formula & space group & functional & ρ$_{calc}$ [g/cm3] & energy relative to competing phases [meV/atom] & E$_{coh}$ [eV per atom] & total density of states (TDOS) at E$_F$ [per eV per atom] \\
\hline
Y$_4$Cu$_2$Cd$_3$ & P2/m, no. 10 & r2SCAN & 6.48 & 31 & 3.38 & 0.72 \\